DFT results

ZrTe2 (R-3m), at 1.5 GPa by HSE06+D3(BJ) -> volume 27.9 Å³ per atom
CuInBr4 (I-4) by DFT (PBEsol) (remark: without LO-TO splitting) -> highest zone-center phonon frequency 215 cm⁻¹